DFT results

the GeFI⁻ + I dissociation channel of electron attachment to an isolated GeFI₂ molecule was studied in ωB97M-V//ωB97X-D3(BJ) (remark: not checked against measurements), where its thermochemical threshold energy at 0 K equals -0.69 eV.

acetylacetone (enol) adsorbed on bare wurtzite ZnO(10-10) (molecular adsorption, coverage 0.75 nm⁻²) was studied in r²SCAN+rVV10 (remark: at best metastable, as a reacted form is lower in r2SCAN+rVV10), where its net Bader charge on the adsorbate equals -0.07 e and its vacuum level shift on adsorption equals -0.19 eV.